Calculated properties

Q: What does DFT-HSE06 give for a neutral vacancy on the Ba sublattice (V_Ba) in orthorhombic AgBaS2SeY [Cmcm] (supercell size: 36 atoms, reference: pure elements) (remark: doubtful: it includes the strain energy of another functional's geometry)?
A: The formation energy E_f is 7.01 eV.

Q: What does DFT-HSE06 give for Te-site Se (Se_Te) in trigonal AgLuTe2 [P-3m1] (1 out of 18)?
A: The calculated maximum bandgap in the neighbourhood of the Fermi energy is 1.311 eV and the calculated HOMO-LUMO gap is 1.311 eV.

Q: What does DFT-PBEsol give for the (110) facet of tetragonal AlNb3Ru4 [P4/mmm] (8.7 Å thick)?
A: The WF is 4.49 eV.

Q: What does rMGGAC give for monoclinic CoCNO2H5Cl2 [C2/c]?
A: The largest atomic spin magnetic moment is 2.726 μ_B.

Q: What does DFT-PBEsol give for KNa7O4 [P3m1] (remark: doubtful)?
A: The directionally averaged hole effective mass (harmonic mean) is 1.151 m_0.

Task: estimate the DFT-HSE06 result for orthorhombic Br5Cs2IK4 [Cmmm].
Answer: E_f -1.86 eV per atom

Q: What does DFT (LDA) give for the (100) facet of orthorhombic Al2InP2Sb [Imm2] (12.3 Å thick)?
A: The calculated band-gap energy is 0.64 eV.

Q: What does DFT-PBEsol give for a (110) film of RuPt3 (about 10 Å thick ({100} on the underlying cubic axes), with Pd for the outermost Pt)?
A: The WF is 5.05 eV.

Task: estimate the rVV10 result for Ti3Nb2W2N7 [P3m1] (remark: doubtful: it includes the strain energy of another functional's geometry).
Answer: E_f -1.11 eV per atom

Q: What does DFT-r2SCAN give for Co substituting for Cu (site 2 of 2) in Cu3SiTe4 [I-42m] (1 in 12)?
A: The cell length a is 5.889 Å, the length of lattice vector c is 11.86 Å, the mean distance between the dopant and its 4 nearest neighbours is 2.556 Å and the change in average atomic volume is 0.290 %.

Q: What does DFT-PBEsol give for the (110) facet of orthorhombic Fe4NiPt [Pmmm] (8.3 Å thick)?
A: The largest atomic spin magnetic moment is 2.916 μ_B.

Task: estimate the DFT-r2SCAN result for Bi substituting for Ta in ZnTa2O6 [P42/mnm] (1 in 8).
Answer: substitution energy 8.11 eV